Within rev-vdW-DF2, adsorbed layer of H atoms on Mo(321) (periodic surface cell of 1.11 square nanometres) is found to have a mean reaction energy per adsorbate for forming the adlayer from H2(g), at 16.2 nm⁻² of -0.65 eV, a mean reaction energy per adsorbate for forming the adlayer from H2(g), at 21.6 nm⁻² of -0.53 eV and a mean reaction energy per adsorbate for forming the adlayer from H2(g), at 23.4 nm⁻² of -0.46 eV.
Within optB88-vdW//rev-vdW-DF2, a Cp overlayer on the (110) face of tungsten (periodic surface cell of 1.78 square nanometres) (remark: not checked against measurements) is found to have an adsorbate formation energy averaged over the layer, 0.6 nm⁻², with chemical potentials set by CH4(g) and H2(g) of 3.66 eV, an adsorbate formation energy averaged over the layer, 1.1 nm⁻², with chemical potentials set by CH4(g) and H2(g) of 3.70 eV, an adsorbate formation energy averaged over the layer, 1.7 nm⁻², with chemical potentials set by CH4(g) and H2(g) of 3.72 eV, an adsorbate formation energy averaged over the layer, 2.2 nm⁻², with chemical potentials set by CH4(g) and H2(g) of 3.73 eV, an adsorbate formation energy averaged over the layer, 2.8 nm⁻², with chemical potentials set by CH4(g) and H2(g) of 3.76 eV and an adsorbate formation energy averaged over the layer, 3.4 nm⁻², with chemical potentials set by CH4(g) and H2(g) of 3.92 eV.
Within rev-vdW-DF2, adsorbed NH2 on the (111) surface of platinum (periodic surface cell of 1.29 square nanometres) is found to have an adsorbate formation energy averaged over the layer, 11.7 nm⁻², with chemical potentials set by NH3(g) and H2(g) of 0.39 eV.
Within optB88-vdW//rev-vdW-DF2, an adlayer of iPr-amd on Ni-terminated δ-Ni2Si(100) (axes b < a < c) (1.57 nm² cell, iPr-amd: N,N'-diisopropylacetamidinate) (remark: not checked against measurements; a forced packing, past saturation) is found to have a coverage-dependent average formation energy per adsorbate, θ = 2.5 nm⁻², relative to CH4, NH3 and H2 in the gas phase of 6.10 eV.
Within optB88-vdW//rev-vdW-DF2, NH2 adlayer on Si-terminated NbSi2(10-12) (periodic surface cell of 1.53 square nanometres) (remark: not checked against measurements; the surface itself rearranges; may be far too high, as forms that rebuild the surface were set aside) is found to have an adsorbate formation energy averaged over the layer, 15.6 nm⁻², with chemical potentials set by NH3(g) and H2(g) of -0.23 eV.
layer of H adatoms on the Si-terminated (111) surface of C54-phase TiSi2 (periodic surface cell of 1.36 square nanometres) was studied in rev-vdW-DF2 (remark: not checked against measurements), where its mean reaction energy per adsorbate for forming the adlayer from H2(g), at 0.7 nm⁻² equals -0.26 eV and its mean reaction energy per adsorbate for forming the adlayer from H2(g), at 4.4 nm⁻² equals -0.24 eV.
Within r2SCAN+rVV10//rev-vdW-DF2, adsorbed layer of C atoms on Ru(10-15) (periodic surface cell of 1.35 square nanometres) (remark: lies above a mixture of thinner and denser layers in rev-vdW-DF2) is found to have an adsorbate formation energy averaged over the layer, 5.9 nm⁻², with chemical potentials set by CH4(g) and H2(g) of 1.40 eV.
an adlayer of SiCl on Ni(111) (0.85 nm² cell) was studied in optB88-vdW//rev-vdW-DF2 (remark: not checked against measurements; a forced packing, past saturation; lies above a mixture of thinner and denser layers in rev-vdW-DF2), where its coverage-dependent average formation energy per adsorbate, θ = 11.8 nm⁻², relative to SiH4, HCl and H2 in the gas phase equals -1.23 eV.
CHC adsorbed on N/Ti-terminated TiN(100) (periodic surface cell of 1.07 square nanometres) was studied in rev-vdW-DF2 (remark: not checked against measurements), where its adsorbate formation energy averaged over the layer, 0.9 nm⁻², with chemical potentials set by CH4(g) and H2(g) equals 4.06 eV and its adsorbate formation energy averaged over the layer, 3.7 nm⁻², with chemical potentials set by CH4(g) and H2(g) equals 4.19 eV.
a Cp overlayer on the (111) face of copper (periodic surface cell of 1.41 square nanometres) was studied in optB88-vdW//rev-vdW-DF2 (remark: not checked against measurements), where its adsorbate formation energy averaged over the layer, 0.7 nm⁻², with chemical potentials set by CH4(g) and H2(g) equals 5.19 eV, its adsorbate formation energy averaged over the layer, 1.4 nm⁻², with chemical potentials set by CH4(g) and H2(g) equals 5.22 eV, its adsorbate formation energy averaged over the layer, 2.1 nm⁻², with chemical potentials set by CH4(g) and H2(g) equals 5.25 eV, its adsorbate formation energy averaged over the layer, 2.8 nm⁻², with chemical potentials set by CH4(g) and H2(g) equals 5.29 eV, its adsorbate formation energy averaged over the layer, 3.5 nm⁻², with chemical potentials set by CH4(g) and H2(g) equals 5.62 eV and its adsorbate formation energy averaged over the layer, 4.3 nm⁻², with chemical potentials set by CH4(g) and H2(g) equals 5.88 eV.
Within r2SCAN+rVV10//rev-vdW-DF2, atomic H adlayer on Al-terminated Al3Ta(110) (periodic surface cell of 1.4 square nanometres) (remark: not checked against measurements) is found to have a mean reaction energy per adsorbate for forming the adlayer from H2(g), at 0.7 nm⁻² of 0.05 eV, a mean reaction energy per adsorbate for forming the adlayer from H2(g), at 6.5 nm⁻² of -0.16 eV, a mean reaction energy per adsorbate for forming the adlayer from H2(g), at 8.6 nm⁻² of -0.18 eV, a mean reaction energy per adsorbate for forming the adlayer from H2(g), at 10.8 nm⁻² of -0.18 eV and a mean reaction energy per adsorbate for forming the adlayer from H2(g), at 12.9 nm⁻² of -0.18 eV.
Within rev-vdW-DF2, NH2 adsorbed on Al/Co-terminated CoAl(110) (periodic surface cell of 0.91 square nanometres) (remark: not checked against measurements) is found to have an adsorbate formation energy averaged over the layer, 1.1 nm⁻², with chemical potentials set by NH3(g) and H2(g) of -0.62 eV, an adsorbate formation energy averaged over the layer, 4.4 nm⁻², with chemical potentials set by NH3(g) and H2(g) of -0.57 eV, an adsorbate formation energy averaged over the layer, 8.8 nm⁻², with chemical potentials set by NH3(g) and H2(g) of -0.51 eV, an adsorbate formation energy averaged over the layer, 9.9 nm⁻², with chemical potentials set by NH3(g) and H2(g) of -0.40 eV, an adsorbate formation energy averaged over the layer, 11.0 nm⁻², with chemical potentials set by NH3(g) and H2(g) of -0.30 eV and an adsorbate formation energy averaged over the layer, 13.2 nm⁻², with chemical potentials set by NH3(g) and H2(g) of -0.08 eV.